Simulation summary

We ran HSE06+D3(BJ) on an S vacancy with added N near the interface of amorphous HfO2 on monolayer WS2 (1.5 Å into the monolayer WS2 from interface 1) (remark: one site in one model; this method missed its lab check) and found that its Fermi contact coupling of 14N at the atom carrying the most spin, charge state 0 is 35.6 MHz.
When V_Ga near the interface of pseudomorphic Al0.5Ga0.5N on GaN(0001) (3.5 Å inside Al0.5Ga0.5N, measured from interface 2 with the N-polar (000-1) face of GaN, bonded to 4 N) is calculated with HSE (remark: one site in one model; the defect moves or rebonds away from this site; this method missed its lab check), the Fermi contact coupling of 14N at the atom carrying the most spin, charge state +2 is 53.6 MHz.